Computed values

Formula  Space group  System  Functional  Remark  Surface energy γ [J/m²]
Sr2PdAuIn4 (010)  Amm2  6.8 Å thin film  PBEsol  -  0.91
TiTaMo4 (010)  Cmmm  14.3 Å thin film  EAM (force field)  -  2.46
RuPt4Pd  P4/mmm  (110) surface, 7.7 Å film  HSE06  doubtful: it includes the strain energy of another functional's geometry  2.17
InRhO3 (100)  Pnma  8.1 Å thin film  r2SCAN  -  1.74
Sc2Ru3Al (100)  Cmmm  4.3 Å thin film  PET-MAD-S 1.6 (machine-learned potential)  -  2.19
SrAg2GaGe (100)  I4mm  4.5 Å thin film  r2SCAN  doubtful: it includes the strain energy of another functional's geometry  0.90
BeAs2 (001)  P2_1/c  11.0 Å thin film  r2SCAN  -  0.94
Zn4STe3 (100)  I-42m  11.8 Å thin film  r2SCAN  -  0.71
GaAl3N2P2 (010)  Cm  5.2 Å thin film  LDA  doubtful: it includes the strain energy of another functional's geometry  0.98
Ca3RhSn3  C2/m  (001) surface, 14.2 Å film  HSE06  doubtful: it includes the strain energy of another functional's geometry  0.73
Mg4HfAg5 (110)  P4/mmm  9.0 Å thin film  HISS  doubtful: it includes the strain energy of another functional's geometry  1.08
Ag5Al2 (110)  I4/mmm  8.7 Å thin film  LDA  doubtful: it includes the strain energy of another functional's geometry  1.32
CdSbO2Cl (110)  P2_1/m  13.2 Å thin film  LDA  doubtful: it includes the strain energy of another functional's geometry  0.57
Al2SiTe  I-42d  (110) surface, 6.3 Å film  PET-OMAD-S (machine-learned potential)  -  0.71
Hf2Al (100)  I4/mcm  10.1 Å thin film  PET-OMAD-S (machine-learned potential)  -  2.11
Mg3PtAu2 (101)  P4/mmm  6.0 Å thin film  r2SCAN+SOC  doubtful: it includes the strain energy of another functional's geometry  1.25
V2AlC (11-20)  R3m  5.8 Å thin film  r2SCAN+D3(BJ)-ATM  -  3.19
LaPt3Sb (100)  I4mm  12.5 Å thin film  HSE06  doubtful: it includes the strain energy of another functional's geometry  1.04
TaRh (100)  Pmma  20.4 Å thin film  SevenNet-0 (machine-learned potential)  -  1.72
Hf3Zr2Ti2N7  C2/m  (001) surface, 13.9 Å film  r2SCAN  -  2.35
MgPb2SSe2  P3m1  (11-20) surface, 10.2 Å film  HSE06  -  0.32
In2GaAs2Sb (100)  I-4m2  10.7 Å thin film  r2SCAN+rVV10+SOC  doubtful: it includes the strain energy of another functional's geometry  0.63
Sc2ZrO (100)  Cmmm  4.8 Å thin film  LDA  doubtful: it includes the strain energy of another functional's geometry  1.55
Sr4S3 (10-11)  R-3m  3.6 Å thin film  rev-vdW-DF2  doubtful: it includes the strain energy of another functional's geometry  0.70